Calculated properties

Crystal; Space group; Case; Method; Remark; Result
NaInTiF6; No. 149; point defect V_F^0, 27-site supercell; HSE06 hybrid DFT; -; "theoretical gap between filled and empty levels 1.036 eV; net spin moment of the cell 1 μB; largest spin moment on one atom 0.899 μB"
chalcopyrite CdSnAs2; I-42d; Te substituting for As, 1 in 20; DFT (PBEsol); -; theoretical gap between filled and empty levels 0.000 eV
NaAg2AlF6; No. 148; point defect H_i^0, 30-site supercell; HSE06 hybrid DFT; -; "theoretical gap between filled and empty levels 1.598 eV; net spin moment of the cell 1 μB; largest spin moment on one atom 0.221 μB"
SrLaAsSe; No. 160; point defect Bi_Se, substitution level 1/7; HLE17; -; theoretical gap between filled and empty levels 0.000 eV
In5Ga2As3Sb4; No. 8; -; SCAN+rVV10; -; theoretical gap between filled and empty levels 0.000 eV
majindeite (Mg2Mo3O8); -; point defect Ga_Mo, substitution level 1/6; MGGAC; doubtful: a label or description may not fit the structure that was computed; theoretical gap between filled and empty levels 0.000 eV
HgC4N2H4Br2; C2/m; neutral Br vacancy, 26-atom cell; GW (G0W0@r2SCAN); -; theoretical gap between filled and empty levels 1.885 eV
InGa6As7; No. 160; point defect V_Ga^0 (site 1 of 6), 42-site supercell; r2SCAN+D3(BJ); -; theoretical gap between filled and empty levels 0.000 eV
YPd3Se4; No. 223; -; HSE06 hybrid DFT; -; theoretical gap between filled and empty levels 0.000 eV
Rb2Cu2TiS4; No. 132; Ti-site vanadium, substitution level 1/4; HSE06 hybrid DFT; -; "theoretical gap between filled and empty levels 1.810 eV; net spin moment of the cell 1 μB; largest spin moment on one atom 0.971 μB"
BaMo6Te6; No. 174; point defect Te_Mo^0 (site 1 of 2), 26-site supercell; DFT (PBEsol); -; theoretical gap between filled and empty levels 0.071 eV
ordered Hf0.5Zr0.5S0.5Se1.5; No. 10; -; DFT-LDA; -; "theoretical gap between filled and empty levels 0.146 eV; theoretical widest gap near the Fermi level 0.208 eV"
InGa5AlSb7; No. 8; point defect Sb_Ga^0 (site 4 of 5), 28-site supercell; DFT-LDA; -; theoretical gap between filled and empty levels 0.000 eV
SnSiGe2; Amm2; neutral H interstitial, 32-atom cell; DFT-LDA; -; theoretical gap between filled and empty levels 0.000 eV
ordered In0.625Al0.375As; No. 160; point defect Sn_Al (site 1 of 3), substitution level 1/9; N12; -; theoretical gap between filled and empty levels 0.000 eV
ordered GaAs0.4Sb0.6; No. 8; point defect V_As^0 (site 2 of 2), 30-site supercell; DFT (PBEsol); -; theoretical gap between filled and empty levels 0.000 eV
ordered PbSe0.375Te0.625; No. 25; point defect V_Se^0 (site 3 of 3), 32-site supercell; r2SCAN+rVV10; doubtful; theoretical gap between filled and empty levels 0.363 eV
MgCdZn2O4; I-4; N substituting for O, 1 in 16; DFT (PBEsol); -; theoretical gap between filled and empty levels 0.000 eV
rock-salt SnTe; Fm-3m; As substituting for Sn, 1 in 16; HSE06 hybrid DFT; -; theoretical gap between filled and empty levels 0.000 eV
CuC2N3; No. 63; point defect Sn_Cu, substitution level 1/6; DD-r2SCANH; -; theoretical gap between filled and empty levels 0.000 eV
ordered Si0.5Sn0.5; No. 44; point defect V_Si^0 (site 4 of 5), 30-site supercell; HSE06 hybrid DFT; -; theoretical gap between filled and empty levels 0.000 eV
ordered In0.875Ga0.125As0.75Sb0.25; No. 6; point defect Hg_In (site 6 of 7), substitution level 1/14; HSE06 hybrid DFT; -; theoretical gap between filled and empty levels 0.000 eV
rock-salt SnSe; No. 225; point defect Mn_Sn, substitution level 1/16; DFT (PBEsol); -; theoretical gap between filled and empty levels 0.000 eV
PbSn3Se4; No. 65; -; DFT-LDA; -; theoretical gap between filled and empty levels 0.000 eV